Computed values

r2SCAN meta-GGA run on NdSbO4 (P21/c) finished: one-dimensional r.m.s. amplitude of vibration of neodymium atoms at 0 K = 0.032 Å, one-dimensional r.m.s. amplitude of vibration of antimony atoms at 0 K = 0.028 Å, one-dimensional r.m.s. amplitude of vibration of oxygen atoms at 0 K = 0.056 Å
r2SCAN meta-GGA run on ordered Sc0.25Al0.75N (Cm) finished: one-dimensional r.m.s. amplitude of vibration of scandium atoms at 0 K = 0.039 Å, one-dimensional r.m.s. amplitude of vibration of aluminum atoms at 0 K = 0.043 Å, one-dimensional r.m.s. amplitude of vibration of nitrogen atoms at 0 K = 0.050 Å
r2SCAN meta-GGA run on tetragonal KBH4 finished: one-dimensional r.m.s. amplitude of vibration of potassium atoms at 0 K = 0.067 Å, one-dimensional r.m.s. amplitude of vibration of boron atoms at 0 K = 0.084 Å, one-dimensional r.m.s. amplitude of vibration of hydrogen atoms at 0 K = 0.159 Å
r2SCAN+U run on CrVO4-type VPO4 finished: one-dimensional r.m.s. amplitude of vibration of vanadium atoms at 0 K = 0.038 Å, one-dimensional r.m.s. amplitude of vibration of phosphorus atoms at 0 K = 0.038 Å, one-dimensional r.m.s. amplitude of vibration of oxygen atoms at 0 K = 0.053 Å
r2SCAN meta-GGA run on CoZrSi (Pnma) finished: one-dimensional r.m.s. amplitude of vibration of zirconium atoms at 0 K = 0.035 Å, one-dimensional r.m.s. amplitude of vibration of cobalt atoms at 0 K = 0.040 Å, one-dimensional r.m.s. amplitude of vibration of silicon atoms at 0 K = 0.045 Å
r2SCAN+U run on CaFe2Si4O12 (C2) finished: one-dimensional r.m.s. amplitude of vibration of calcium atoms at 0 K = 0.048 Å, one-dimensional r.m.s. amplitude of vibration of iron atoms at 0 K = 0.039 Å, one-dimensional r.m.s. amplitude of vibration of silicon atoms at 0 K = 0.040 Å, one-dimensional r.m.s. amplitude of vibration of oxygen atoms at 0 K = 0.055 Å
r2SCAN meta-GGA run on GdSO4F (Pnma) finished: one-dimensional r.m.s. amplitude of vibration of gadolinium atoms at 0 K = 0.031 Å, one-dimensional r.m.s. amplitude of vibration of sulfur atoms at 0 K = 0.041 Å, one-dimensional r.m.s. amplitude of vibration of oxygen atoms at 0 K = 0.064 Å, one-dimensional r.m.s. amplitude of vibration of fluorine atoms at 0 K = 0.071 Å
r2SCAN+U run on BaNi2As2O8 (R-3) finished: one-dimensional r.m.s. amplitude of vibration of barium atoms at 0 K = 0.042 Å, one-dimensional r.m.s. amplitude of vibration of nickel atoms at 0 K = 0.039 Å, one-dimensional r.m.s. amplitude of vibration of arsenic atoms at 0 K = 0.034 Å, one-dimensional r.m.s. amplitude of vibration of oxygen atoms at 0 K = 0.057 Å
r2SCAN+rVV10 run on 1T-Gd2CCl2 (P-3m1) finished: one-dimensional r.m.s. amplitude of vibration of gadolinium atoms at 0 K = 0.033 Å, one-dimensional r.m.s. amplitude of vibration of carbon atoms at 0 K = 0.064 Å, one-dimensional r.m.s. amplitude of vibration of chlorine atoms at 0 K = 0.054 Å
r2SCAN meta-GGA run on GaRh5Mg2B2 (P4/mbm) finished: one-dimensional r.m.s. amplitude of vibration of magnesium atoms at 0 K = 0.055 Å, one-dimensional r.m.s. amplitude of vibration of rhodium atoms at 0 K = 0.033 Å, one-dimensional r.m.s. amplitude of vibration of gallium atoms at 0 K = 0.037 Å, one-dimensional r.m.s. amplitude of vibration of boron atoms at 0 K = 0.059 Å
r2SCAN meta-GGA run on Sm4Si2O7S3 (I41/amd) finished: one-dimensional r.m.s. amplitude of vibration of samarium atoms at 0 K = 0.033 Å, one-dimensional r.m.s. amplitude of vibration of silicon atoms at 0 K = 0.040 Å, one-dimensional r.m.s. amplitude of vibration of oxygen atoms at 0 K = 0.056 Å, one-dimensional r.m.s. amplitude of vibration of sulfur atoms at 0 K = 0.054 Å
r2SCAN+rVV10 run on TiIn3Y3S8 (R-3m) finished: one-dimensional r.m.s. amplitude of vibration of yttrium atoms at 0 K = 0.041 Å, one-dimensional r.m.s. amplitude of vibration of indium atoms at 0 K = 0.056 Å, one-dimensional r.m.s. amplitude of vibration of titanium atoms at 0 K = 0.048 Å, one-dimensional r.m.s. amplitude of vibration of sulfur atoms at 0 K = 0.053 Å
r2SCAN+U run on VTaHfO6 (P42nm) finished: one-dimensional r.m.s. amplitude of vibration of hafnium atoms at 0 K = 0.029 Å, one-dimensional r.m.s. amplitude of vibration of tantalum atoms at 0 K = 0.028 Å, one-dimensional r.m.s. amplitude of vibration of vanadium atoms at 0 K = 0.037 Å, one-dimensional r.m.s. amplitude of vibration of oxygen atoms at 0 K = 0.054 Å
r2SCAN meta-GGA run on 2H-GaAs finished: one-dimensional r.m.s. amplitude of vibration of gallium atoms at 0 K = 0.043 Å, one-dimensional r.m.s. amplitude of vibration of arsenic atoms at 0 K = 0.040 Å
r2SCAN meta-GGA run on D0a Pt3Nb finished: one-dimensional r.m.s. amplitude of vibration of niobium atoms at 0 K = 0.033 Å, one-dimensional r.m.s. amplitude of vibration of platinum atoms at 0 K = 0.029 Å
r2SCAN meta-GGA run on MnY2BaS5 (I4/mcm) finished: one-dimensional r.m.s. amplitude of vibration of barium atoms at 0 K = 0.042 Å, one-dimensional r.m.s. amplitude of vibration of yttrium atoms at 0 K = 0.042 Å, one-dimensional r.m.s. amplitude of vibration of manganese atoms at 0 K = 0.047 Å, one-dimensional r.m.s. amplitude of vibration of sulfur atoms at 0 K = 0.057 Å
r2SCAN meta-GGA run on Ba2P2TeO9 (P-1) finished: one-dimensional r.m.s. amplitude of vibration of barium atoms at 0 K = 0.039 Å, one-dimensional r.m.s. amplitude of vibration of phosphorus atoms at 0 K = 0.042 Å, one-dimensional r.m.s. amplitude of vibration of tellurium atoms at 0 K = 0.034 Å, one-dimensional r.m.s. amplitude of vibration of oxygen atoms at 0 K = 0.062 Å
r2SCAN meta-GGA run on Li6MoN4 (P42/nmc) finished: one-dimensional r.m.s. amplitude of vibration of lithium atoms at 0 K = 0.079 Å, one-dimensional r.m.s. amplitude of vibration of molybdenum atoms at 0 K = 0.031 Å, one-dimensional r.m.s. amplitude of vibration of nitrogen atoms at 0 K = 0.055 Å
r2SCAN meta-GGA run on IrCaSr2O6 (P21/c) finished: one-dimensional r.m.s. amplitude of vibration of strontium atoms at 0 K = 0.042 Å, one-dimensional r.m.s. amplitude of vibration of calcium atoms at 0 K = 0.043 Å, one-dimensional r.m.s. amplitude of vibration of iridium atoms at 0 K = 0.026 Å, one-dimensional r.m.s. amplitude of vibration of oxygen atoms at 0 K = 0.059 Å
r2SCAN+U+rVV10 run on Mn4CsCl9 (I41/a) finished: one-dimensional r.m.s. amplitude of vibration of cesium atoms at 0 K = 0.053 Å, one-dimensional r.m.s. amplitude of vibration of manganese atoms at 0 K = 0.054 Å, one-dimensional r.m.s. amplitude of vibration of chlorine atoms at 0 K = 0.060 Å
r2SCAN meta-GGA run on α-W2GdKO8 finished: one-dimensional r.m.s. amplitude of vibration of potassium atoms at 0 K = 0.062 Å, one-dimensional r.m.s. amplitude of vibration of gadolinium atoms at 0 K = 0.031 Å, one-dimensional r.m.s. amplitude of vibration of tungsten atoms at 0 K = 0.028 Å, one-dimensional r.m.s. amplitude of vibration of oxygen atoms at 0 K = 0.057 Å
r2SCAN+rVV10 run on Si2Se (Cmcm) finished: one-dimensional r.m.s. amplitude of vibration of silicon atoms at 0 K = 0.050 Å, one-dimensional r.m.s. amplitude of vibration of selenium atoms at 0 K = 0.046 Å
r2SCAN meta-GGA run on natrotantite (Ta4Na2O11) finished: one-dimensional r.m.s. amplitude of vibration of sodium atoms at 0 K = 0.075 Å, one-dimensional r.m.s. amplitude of vibration of tantalum atoms at 0 K = 0.028 Å, one-dimensional r.m.s. amplitude of vibration of oxygen atoms at 0 K = 0.056 Å
r2SCAN meta-GGA run on IrCoMnSi (F-43m) finished: one-dimensional r.m.s. amplitude of vibration of manganese atoms at 0 K = 0.037 Å, one-dimensional r.m.s. amplitude of vibration of cobalt atoms at 0 K = 0.039 Å, one-dimensional r.m.s. amplitude of vibration of iridium atoms at 0 K = 0.028 Å, one-dimensional r.m.s. amplitude of vibration of silicon atoms at 0 K = 0.047 Å